rhombohedral Al4 Cu1 Ru1 in R$\bar{3}$m by DFT (PBEsol) → formation energy -0.2 eV/atom
trigonal ordered Cd$_{0.5}$Hg$_{0.5}$S (11$\bar{2}$0) in P3m1, 6.3 Å slab by RPBE → electron affinity 4.2 eV
rutile titanium dioxide (001), 7.4 Å slab by DFT (PBE) (remark: doubtful: it includes the strain energy of another functional's geometry) → surface energy 1.6 J/m2; vs lab value: TiO2 (rutile, P42/mnm): mean surface energy 2.2 J/m² (surface enthalpy)
cubic thorium monoantimonide (001) in Fm$\bar{3}$m, 12.6 Å slab by r2SCAN meta-GGA → calculated band gap 0.0 eV
hexagonal Co5 Fe1 in P$\bar{6}$m2 by DFT (PBEsol) → largest spin moment on one atom 2.285 μB
WMoAl10 in P312, Ga substituting for Al (site 2 of 5), 1 in 30 by SevenNet-l3i5 (machine-learned potential) → substitution energy 0.4 eV
orthorhombic Ta1 Ti1 W2 (010) in Cmm2, 6.8 Å slab by DFT-LDA → work function 5.0 eV
MnPdTe2 in P-3m1, (10-10) surface, 7.1 Å film by DFT-LDA (remark: doubtful: it includes the strain energy of another functional's geometry) → surface energy 0.7 J/m2
trigonal ordered Hg$_{0.5}$Zn$_{0.5}$Se (11$\bar{2}$0) in P3m1, 8.3 Å slab by HSE06 hybrid DFT → ionization energy 6.2 eV
rhombohedral B1 In1 N1 P1 in R3m, S replacing P (S$_{P}$), 25% S substitution by PBE+D3(BJ) → calculated gap between filled and empty levels 0.000 eV
trigonal C3 Hf1 Nb1 Ta1 in P3m1 by DFT-LDA → density of states within about 0.4 eV of the Fermi level 0.296 states/eV per atom
rhombohedral manganese(II) sulfide in R$\bar{3}$m, neutral S vacancy (V$_{S}$), periodic cell with 28 atoms by r2SCAN meta-GGA → net spin moment of the cell 0.000 μB, largest spin moment on one atom 4.287 μB